Computed values

crystal & space group & system & functional & magnetic moment of Re at the site nearest the fault plane [μB] & magnetic moment of Re far from the fault [μB] \\
\hline
Ag & Fm-3m & Re on Ag's site at the top of the slip by 1/6[11-2] on (111) & DFT-r2SCAN & 2.31 & 2.17 \\